tetragonal PdRuP (P4/nmm, no. 129) / DFT (r2SCAN) / density 8.948 g/cm³ / mean distance to the nearest neighbour 2.256 Å / lattice constant a 3.923 Å / lattice constant c 5.751 Å / mean distance from the Ru site to its 4 nearest neighbours 2.298 Å
orthorhombic ordered AcLuTe0.5S2.5 (Amm2, no. 38) / hybrid DFT (HSE06) / density 6.862 g/cm³ / mean distance to the nearest neighbour 2.771 Å / lattice constant a 10.32 Å / lattice constant b 4.000 Å / lattice constant c 12.81 Å / mean distance from S to its 2 nearest neighbours 2.705 Å
Au3Li (P4/mmm) / DFT (r2SCAN) / density 15.13 g/cm³ / mean distance to the nearest neighbour 2.766 Å / lattice constant a 2.813 Å / lattice constant c 8.292 Å / mean distance from the Li site to its 12 nearest neighbours 2.772 Å
rhombohedral W5Nb2 (R-3m, no. 166) / DFT (r2SCAN) / density 15.97 g/cm³ / mean distance to the nearest neighbour 2.740 Å / lattice constant a 4.525 Å / lattice constant c 19.43 Å / mean distance from the Nb site to its 8 nearest neighbours 2.786 Å
trigonal Zn5CdS4Se2 (P3m1, no. 156) / DFT (r2SCAN) / density 4.674 g/cm³ / mean distance to the nearest neighbour 2.376 Å / lattice constant a 3.912 Å / lattice constant c 19.45 Å / mean distance from the Cd site to its 4 nearest neighbours 2.561 Å
SiGe2 (P-3m1) / DFT (r2SCAN) / density 4.397 g/cm³ / mean distance to the nearest neighbour 2.399 Å / lattice constant a 3.953 Å / lattice constant c 9.676 Å / mean distance from the Si site to its 4 nearest neighbours 2.398 Å
BaMnSi (P4/nmm) / r2SCAN+D3(BJ) / density 4.096 g/cm³ / mean distance to the nearest neighbour 2.798 Å / lattice constant a 4.257 Å / lattice constant c 9.860 Å / mean distance from the Ba site to its 8 nearest neighbours 3.492 Å
monoclinic ordered Y2S2.5Te0.5 (C2/m, no. 12) / DFT (r2SCAN) / density 3.857 g/cm³ / mean distance to the nearest neighbour 2.705 Å / lattice constant a 17.29 Å / lattice constant b 4.045 Å / lattice constant c 8.348 Å / β of the conventional cell 108.4 °